First-principles data

optB88-vdW//rev-vdW-DF2 predicts that surface fragment Al(Me-amd)Cl₂ on the Al/Ir-terminated (110) face of IrAl (Me-amd: N,N'-dimethylacetamidinate) (remark: the same calculation in rev-vdW-DF2 missed its lab check on binding energies) has a ΔG_ads (harmonic approximation, 200 °C, 10 Pa) of -0.45 eV, a ΔG_ads (harmonic approximation, 300 °C, 10 Pa) of -0.11 eV and a ΔG_ads (harmonic approximation, 400 °C, 10 Pa) of 0.23 eV. RPBE//rev-vdW-DF2 predicts that CH₃C(CH₂)OH adsorbed on the Rh(211) surface (remark: the same calculation in rev-vdW-DF2 missed its lab check on binding energies) has a ΔG_ads (harmonic approximation, 200 °C, 10 Pa) of 0.62 eV, a ΔG_ads (harmonic approximation, 300 °C, 10 Pa) of 0.89 eV and a ΔG_ads (harmonic approximation, 400 °C, 10 Pa) of 1.15 eV. RPBE//rev-vdW-DF2 gives AlClI₂/Al₃Ta(110) (Al-terminated) (remark: the same calculation in rev-vdW-DF2 missed its lab check on binding energies) a ΔG_ads (harmonic approximation, 200 °C, 10 Pa) of -0.17 eV, a ΔG_ads (harmonic approximation, 300 °C, 10 Pa) of 0.10 eV and a ΔG_ads (harmonic approximation, 400 °C, 10 Pa) of 0.37 eV. rev-vdW-DF2 gives C₂H₂* on NiSi(010) (Ni/Si termination, cell with b < a < c) (remark: this method missed its lab check on binding energies) a ΔG_ads (harmonic approximation, 200 °C, 10 Pa) of -1.47 eV, a ΔG_ads (harmonic approximation, 300 °C, 10 Pa) of -1.21 eV and a ΔG_ads (harmonic approximation, 400 °C, 10 Pa) of -0.95 eV. r2SCAN+rVV10//rev-vdW-DF2 gives CpH on the Al/Rh-terminated RhAl(110) surface (remark: the same calculation in rev-vdW-DF2 missed its lab check on binding energies) a ΔG_ads (harmonic approximation, 200 °C, 10 Pa) of -0.55 eV, a ΔG_ads (harmonic approximation, 300 °C, 10 Pa) of -0.27 eV and a ΔG_ads (harmonic approximation, 400 °C, 10 Pa) of 0.01 eV. optB88-vdW//rev-vdW-DF2 gives surface fragment Al(Me-amd)(C₂H₅)₂ on the Al/Sc-terminated (111) face of Al₃Sc (Me-amd: N,N'-dimethylacetamidinate) (remark: the same calculation in rev-vdW-DF2 missed its lab check on binding energies) a ΔG_ads (harmonic approximation, 200 °C, 10 Pa) of 0.16 eV, a ΔG_ads (harmonic approximation, 300 °C, 10 Pa) of 0.50 eV and a ΔG_ads (harmonic approximation, 400 °C, 10 Pa) of 0.85 eV. optB88-vdW//rev-vdW-DF2 gives AlI₃ adsorbed on the Mo(111) surface (remark: the same calculation in rev-vdW-DF2 missed its lab check on binding energies) a ΔG_ads (harmonic approximation, 200 °C, 10 Pa) of -3.20 eV, a ΔG_ads (harmonic approximation, 300 °C, 10 Pa) of -2.93 eV and a ΔG_ads (harmonic approximation, 400 °C, 10 Pa) of -2.67 eV. r2SCAN+rVV10//rev-vdW-DF2 gives AlHCl₂/RuAl(100) (Al-terminated) (remark: the same calculation in rev-vdW-DF2 missed its lab check on binding energies) a ΔG_ads (harmonic approximation, 200 °C, 10 Pa) of -1.38 eV, a ΔG_ads (harmonic approximation, 300 °C, 10 Pa) of -1.11 eV and a ΔG_ads (harmonic approximation, 400 °C, 10 Pa) of -0.84 eV. rev-vdW-DF2 gives RuO₄ adsorbed on the Ru(10-15) surface (remark: this method missed its lab check on binding energies) a ΔG_ads (harmonic approximation, 200 °C, 10 Pa) of -5.25 eV, a ΔG_ads (harmonic approximation, 300 °C, 10 Pa) of -4.98 eV and a ΔG_ads (harmonic approximation, 400 °C, 10 Pa) of -4.71 eV. RPBE//rev-vdW-DF2 predicts that Rh(acac)(CO)2 adsorbed on Si-terminated MnP-type RhSi(011) (axes b < a < c) (acac: acetylacetonate) (remark: the same calculation in rev-vdW-DF2 missed its lab check on binding energies) has a ΔG_ads (harmonic approximation, 200 °C, 10 Pa) of 0.51 eV, a ΔG_ads (harmonic approximation, 300 °C, 10 Pa) of 0.80 eV and a ΔG_ads (harmonic approximation, 400 °C, 10 Pa) of 1.09 eV. RPBE//rev-vdW-DF2 predicts that H₂ on the Si/Ti-terminated (0001) surface of Ti₅Si₃ (remark: the same calculation in rev-vdW-DF2 missed its lab check on binding energies; the program warned about an electronic state) has a ΔG_ads (harmonic approximation, 200 °C, 10 Pa) of 0.79 eV, a ΔG_ads (harmonic approximation, 300 °C, 10 Pa) of 0.97 eV and a ΔG_ads (harmonic approximation, 400 °C, 10 Pa) of 1.16 eV. optB88-vdW//rev-vdW-DF2 predicts that SiO adsorbed on Ni-terminated δ-Ni₂Si(100) (axes b < a < c) (remark: the same calculation in rev-vdW-DF2 missed its lab check on binding energies) has a ΔG_ads (harmonic approximation, 200 °C, 10 Pa) of -1.10 eV, a ΔG_ads (harmonic approximation, 300 °C, 10 Pa) of -0.85 eV and a ΔG_ads (harmonic approximation, 400 °C, 10 Pa) of -0.61 eV. optB88-vdW//rev-vdW-DF2 gives SiBr₃Cl on Si-terminated TiSi(210) (b < c < a setting) (remark: the same calculation in rev-vdW-DF2 missed its lab check on binding energies) a ΔG_ads (harmonic approximation, 200 °C, 10 Pa) of 0.45 eV, a ΔG_ads (harmonic approximation, 300 °C, 10 Pa) of 0.71 eV and a ΔG_ads (harmonic approximation, 400 °C, 10 Pa) of 0.97 eV. rev-vdW-DF2 gives SiH₂Cl₂ on Si-terminated tetragonal WSi₂(112) (remark: this method missed its lab check on binding energies) a ΔG_ads (harmonic approximation, 200 °C, 10 Pa) of 0.78 eV, a ΔG_ads (harmonic approximation, 300 °C, 10 Pa) of 1.00 eV and a ΔG_ads (harmonic approximation, 400 °C, 10 Pa) of 1.23 eV. RPBE//rev-vdW-DF2 gives CH2NH adsorbed on Co/Si-terminated CoSi(100) (remark: the same calculation in rev-vdW-DF2 missed its lab check on binding energies) a ΔG_ads (harmonic approximation, 200 °C, 10 Pa) of 0.15 eV, a ΔG_ads (harmonic approximation, 300 °C, 10 Pa) of 0.42 eV and a ΔG_ads (harmonic approximation, 400 °C, 10 Pa) of 0.69 eV. r2SCAN+rVV10//rev-vdW-DF2 gives CH₃F/NbSi₂(10-12) (Si-terminated) (remark: the same calculation in rev-vdW-DF2 missed its lab check on binding energies) a ΔG_ads (harmonic approximation, 200 °C, 10 Pa) of 0.75 eV, a ΔG_ads (harmonic approximation, 300 °C, 10 Pa) of 0.96 eV and a ΔG_ads (harmonic approximation, 400 °C, 10 Pa) of 1.16 eV. rev-vdW-DF2 gives cyclo[CH₂CH₂CH₂CHCH]* on Ir(211) (remark: this method missed its lab check on binding energies) a ΔG_ads (harmonic approximation, 200 °C, 10 Pa) of -0.88 eV, a ΔG_ads (harmonic approximation, 300 °C, 10 Pa) of -0.60 eV and a ΔG_ads (harmonic approximation, 400 °C, 10 Pa) of -0.33 eV. r2SCAN+rVV10//rev-vdW-DF2 predicts that CH₃Cl* on Si-terminated PtSi(011) (setting with b < a < c) (remark: the same calculation in rev-vdW-DF2 missed its lab check on binding energies) has a ΔG_ads (harmonic approximation, 200 °C, 10 Pa) of 0.62 eV, a ΔG_ads (harmonic approximation, 300 °C, 10 Pa) of 0.82 eV and a ΔG_ads (harmonic approximation, 400 °C, 10 Pa) of 1.02 eV. rev-vdW-DF2 gives CH₃OH adsorbed on the silicon-terminated (021) face of the C49 polymorph of TiSi₂ (a axis shortest, b axis longest) (remark: this method missed its lab check on binding energies) a ΔG_ads (harmonic approximation, 200 °C, 10 Pa) of 0.65 eV, a ΔG_ads (harmonic approximation, 300 °C, 10 Pa) of 0.88 eV and a ΔG_ads (harmonic approximation, 400 °C, 10 Pa) of 1.10 eV. rev-vdW-DF2 predicts that cyclo[CH₂CH₂CH₂CH₂CH₂CH₂]* on Ni(111) (remark: this method missed its lab check on binding energies) has a ΔG_ads (harmonic approximation, 200 °C, 10 Pa) of 0.48 eV, a ΔG_ads (harmonic approximation, 300 °C, 10 Pa) of 0.70 eV and a ΔG_ads (harmonic approximation, 400 °C, 10 Pa) of 0.92 eV. r2SCAN+rVV10//rev-vdW-DF2 gives Hacac adsorbed on Al/Co-terminated CoAl(110) (Hacac: acetylacetone (enol)) (remark: the same calculation in rev-vdW-DF2 missed its lab check on binding energies; the slab's lower magnetic state isn't used) a ΔG_ads (harmonic approximation, 200 °C, 10 Pa) of -0.36 eV, a ΔG_ads (harmonic approximation, 300 °C, 10 Pa) of -0.04 eV and a ΔG_ads (harmonic approximation, 400 °C, 10 Pa) of 0.27 eV. rev-vdW-DF2 predicts that atomic Cl adsorbed on N-terminated ε-TaN(10-11) (remark: this method missed its lab check on binding energies) has a ΔG_ads (harmonic approximation, 200 °C, 10 Pa) of -3.77 eV, a ΔG_ads (harmonic approximation, 300 °C, 10 Pa) of -3.57 eV and a ΔG_ads (harmonic approximation, 400 °C, 10 Pa) of -3.37 eV. r2SCAN+rVV10//rev-vdW-DF2 predicts that HMe-amd adsorbed on Co(0001) (HMe-amd: N,N'-dimethylacetamidine) (remark: the same calculation in rev-vdW-DF2 missed its lab check on binding energies) has a ΔG_ads (harmonic approximation, 200 °C, 10 Pa) of -0.25 eV, a ΔG_ads (harmonic approximation, 300 °C, 10 Pa) of 0.06 eV and a ΔG_ads (harmonic approximation, 400 °C, 10 Pa) of 0.37 eV. optB88-vdW//rev-vdW-DF2 predicts that SiH₂Cl₂ adsorbed on the W(110) surface (remark: the same calculation in rev-vdW-DF2 missed its lab check on binding energies; some starts fell apart, so it may be short-lived) has a ΔG_ads (harmonic approximation, 200 °C, 10 Pa) of -1.31 eV, a ΔG_ads (harmonic approximation, 300 °C, 10 Pa) of -1.05 eV and a ΔG_ads (harmonic approximation, 400 °C, 10 Pa) of -0.79 eV.